Computed values

Crystal	Case	Method	Remark	Hf 4f7/2 core-level shift with respect to the substrate line [eV]	Initial-state component of the Hf 4f7/2 binding energy shift with respect to the substrate line [eV]	Final-state contribution to the Hf 4f7/2 core-level shift relative to the substrate peak [eV]
hydroxylated monoclinic HfO₂(1̄11) surface (2.3 terminal OH/nm², 2.3 bridging OH/nm²)	surface Hf atom (bonded to 5 O, and to O of the adsorbate; 1.5 Å below the adsorbate-free surface's top heavy atom) beside intact adsorbed HCHO, 0.76 nm⁻² coverage	r2SCAN ΔSCF on r2SCAN+rVV10 geometries	its lab check passed, but had no case like this; a bond of the surface opens; less sure for a transition metal in a compound	-0.11	-0.35	0.24